Calculated properties

Q: What does DFT (PBEsol) give for cubic NaAg2 in No. 227?
A: The bulk elastic modulus is 58 GPa.

In the lab, SnO2 (P42/mnm) shows a bulk modulus of 212.3 GPa (adiabatic).
Q: What does DFT (PBEsol) give for anatase-type SnO2 in No. 141?
A: The bulk elastic modulus is 152 GPa.

Q: What does DFT (PBEsol) give for rhombohedral ordered Sc0.5Ga0.25Al0.25N in No. 160?
A: The bulk elastic modulus is 225 GPa.

Experiment gives AlN (P63mc) at ambient pressure a bulk modulus of 201 GPa (ceramic, hot pressed, 1% porosity).
Q: What does DFT-LDA give for wurtzite AlN in P63mc (at 20 GPa)?
A: The bulk elastic modulus is 286 GPa.

Task: estimate the DFT (PBEsol) result for LuNi2Ge2 in I4/mmm.
Answer: bulk elastic modulus 135 GPa

Q: What does GFN1-xTB (tight binding) give for Cu4BrCl3 in P-43m?
A: The bulk elastic modulus is 57 GPa.

Q: What does r2SCAN meta-GGA give for orthorhombic Ru2CuAl in No. 25?
A: The bulk elastic modulus is 225 GPa.

Experimentally, PbTe (Fm-3m) has a bulk modulus of 41 GPa (cubic, 293 K, polycrystal average from single-crystal data).
Task: estimate the DFT-LDA result for rock-salt PbTe in No. 225.
Answer: bulk elastic modulus 49 GPa